Compound  Space group  Functional  Result
VWIr6  P4/mmm, #123  r²SCAN  lightness in the CIE L*a*b* color space 84; a* (CIELAB colour) 1; CIELAB b* -1; chroma (C*ab) 2
ScPt2Sn  Pmmn, #59  r²SCAN  shortest Pt–Sn distance 2.83 angstrom; shortest Sc–Pt distance 2.83 angstrom
grattarolaite (Fe3O3(PO4))  -  r2SCAN+U  logarithmic derivative of the magnetic moment with respect to volume 0.13; bulk modulus 153 GPa
NaHgAs  Fddd, #70  r2SCAN+rVV10  modulus of the arsenic nuclear quadrupole coupling e²Qq/h 150 MHz; max. NQR freq. (As) 79.4 MHz
YSc2InC  P4/mmm, #123  r²SCAN  EFG Vzz (In) 4.37 ×10²¹ V/m²; EFG asymmetry (In) 0.00; modulus of the indium nuclear quadrupole coupling e²Qq/h 81.7 MHz; max. NQR freq. (In) 13.6 MHz; EFG Vzz (C) 0.02 ×10²¹ V/m²
K2ScSi4O10F  I4/m  r²SCAN  K 3p PDOS per atom integrated over occupied states 6.0; potassium 3p band centre (filled states only, valence band top at zero) -11.11 eV; Sc 3d PDOS per atom integrated over occupied states 1.1; scandium 3d band centre (filled states only, valence band top at zero) -3.00 eV; Si 3p PDOS per atom integrated over occupied states 0.9; silicon 3p band centre (filled states only, valence band top at zero) -4.69 eV
Hf2Pd9Sn  P4/mmm  r²SCAN  Sn 5p PDOS per atom integrated over occupied states 2.4; centre of gravity of the occupied Sn 5p states with respect to the Fermi energy -4.47 eV
Sr3Mg2Bi4  C2/m, #12  r2SCAN+rVV10  density of states at the Fermi energy including spin-orbit interaction 0.65 per eV per atom